DFT results

| formula | case | theory | remark | result |
|---|---|---|---|---|
| interstitial chlorine just below the rhodium (100) surface | Cl in its lowest-energy position at 2.15–4.3 Å depth, 1.7 atoms nm⁻² | r2SCAN+rVV10 on rescaled rev-vdW-DF2 geometries | the same calculation in rev-vdW-DF2 missed its lab check on pure metals; a host atom moved far off its site | absorption energy (Cl taken from gaseous HCl minus ½ H2, negative if exothermic) 5.33 eV; energy relative to Cl on the surface 7.07 eV |
| subsurface interstitial P under the Al/Sc-terminated Al3Sc(111) surface | 1.1 P atoms/nm², most stable site 2.15 to 4.3 Å deep | BEEF-vdW on rescaled rev-vdW-DF2 geometries | the same calculation in rev-vdW-DF2 missed its lab check on pure metals; a host atom moved far off its site; metastable, as a structure with a displaced host atom lies over 1 eV lower | absorption energy (P taken from gaseous PH3 minus 3/2 H2, negative if exothermic) 1.22 eV; energy relative to P on the surface 2.52 eV |
| subsurface interstitial C under the Mo(110) surface | 1.8 C atoms/nm², most stable site up to 2.15 Å deep | r2SCAN+rVV10 on rescaled rev-vdW-DF2 geometries | the same calculation in rev-vdW-DF2 missed its lab check on pure metals | absorption energy (C taken from gaseous CH4 minus 2 H2, negative if exothermic) 1.85 eV; energy relative to C on the surface 0.71 eV |
| subsurface interstitial O under the Ta(110) surface | 1.6 O atoms/nm², most stable site up to 2.15 Å deep | RPBE on rescaled rev-vdW-DF2 geometries | the same calculation in rev-vdW-DF2 missed its lab check on pure metals | absorption energy (O taken from gaseous H2O minus H2, negative if exothermic) -0.30 eV; energy relative to O on the surface 2.07 eV |
| interstitial hydrogen just below the silicon-terminated (111) surface of NiSi2 | 2.0 H/nm², most stable site at depth ≤ 2.58 Å | RPBE on rescaled rev-vdW-DF2 geometries | the same calculation in rev-vdW-DF2 missed its lab check on pure metals | absorption energy (H taken from gaseous ½ H2, negative if exothermic) 1.20 eV; energy relative to H on the surface 1.42 eV |
| subsurface interstitial S under the Al-terminated RuAl(100) surface | 1.4 S atoms/nm², most stable site 2.15 to 4.3 Å deep | RPBE on rescaled rev-vdW-DF2 geometries | the same calculation in rev-vdW-DF2 missed its lab check on pure metals | absorption energy (S taken from gaseous H2S minus H2, negative if exothermic) 3.10 eV; energy relative to S on the surface 4.53 eV |
| interstitial nitrogen just below the ruthenium (10-10) surface | N in its lowest-energy position at 2.15–4.3 Å depth, 1.4 atoms nm⁻² | BEEF-vdW on rescaled rev-vdW-DF2 geometries | the same calculation in rev-vdW-DF2 missed its lab check on pure metals | absorption energy (N taken from gaseous NH3 minus 3/2 H2, negative if exothermic) 2.83 eV; energy relative to N on the surface 2.54 eV |
| subsurface interstitial N under the Si-terminated hexagonal MoSi2(10-11) surface | N in its lowest-energy position at 2.15–4.3 Å depth, 1.4 atoms nm⁻² | r2SCAN+rVV10 on rescaled rev-vdW-DF2 geometries | the same calculation in rev-vdW-DF2 missed its lab check on pure metals | absorption energy (N taken from gaseous NH3 minus 3/2 H2, negative if exothermic) 2.98 eV; energy relative to N on the surface 2.53 eV |
| interstitial fluorine just below the iridium (111) surface | F in its lowest-energy position at 2.15–4.3 Å depth, 1.7 atoms nm⁻² | r2SCAN+rVV10 on rescaled rev-vdW-DF2 geometries | the same calculation in rev-vdW-DF2 missed its lab check on pure metals | absorption energy (F taken from gaseous HF minus ½ H2, negative if exothermic) 6.62 eV; energy relative to F on the surface 6.46 eV |
| interstitial hydrogen just below the copper (100) surface | H in its lowest-energy position at 2.15–4.3 Å depth, 1.7 atoms nm⁻² | RPBE on rescaled rev-vdW-DF2 geometries | the same calculation in rev-vdW-DF2 missed its lab check on pure metals | absorption energy (H taken from gaseous ½ H2, negative if exothermic) 0.54 eV; energy relative to H on the surface 0.49 eV |
| atomic fluorine occupying a subsurface interstice of nickel/silicon-terminated NiSi(111) | axes b < a < c, 1.3 F atoms/nm², most stable site 2.15 to 4.3 Å deep | RPBE on rescaled rev-vdW-DF2 geometries | the same calculation in rev-vdW-DF2 missed its lab check on pure metals; a host atom moved far off its site | absorption energy (F taken from gaseous HF minus ½ H2, negative if exothermic) 2.71 eV; energy relative to F on the surface 4.31 eV |
| interstitial boron just below the aluminum (111) surface | B in its lowest-energy position at 2.15–4.3 Å depth, 2.0 atoms nm⁻² | RPBE on rescaled rev-vdW-DF2 geometries | the same calculation in rev-vdW-DF2 missed its lab check on pure metals | absorption energy (B taken from gaseous BH3 minus 3/2 H2, negative if exothermic) 0.33 eV |